First-principles data

With PBEsol, we obtain for v_Bi⁰ in orthorhombic Ag2In3Bi (Fmm2) (36-atom host supercell) a density of states within about 0.4 eV of the Fermi level of 0.404 states/eV per atom.

With HSE12s, we obtain for K_Sr (9-fold site) in orthorhombic Sr5Ag2Zn (Fmmm) (substituted fraction x = 1/20) a density of states within about 0.4 eV of the Fermi level of 0.666 states/eV per atom.

Calculations on B2 CoGa with WC yield a density of states within about 0.4 eV of the Fermi level of 0.628 states/eV per atom.

Calculations on orthorhombic Pd5Au3 (Cmmm) with rVV10 yield a density of states within about 0.4 eV of the Fermi level of 1.197 states/eV per atom.